DFT results

We ran PBEsol on Pd4CrW in #123 (at the lattice parameters of WMoPd4) and found that its D(E) averaged from about 0.2 eV below to about 0.2 eV above E_F is 0.981 states/eV per atom.
When CaSrBa2P2O in #67 is calculated with LDA, the calculated VBM–CBM gap is 0.46 eV.
When Al2MnV in #123 is calculated with PBEsol, the total magnetic moment per atom is 0.56 μ_B/atom.
Experiment gives SnTe (NaCl type, Fm-3m) a band gap of 0.18 eV (300 K). When tin telluride in #62 is calculated with r²SCAN+rVV10, the calculated minimum direct band gap is 0.752 eV.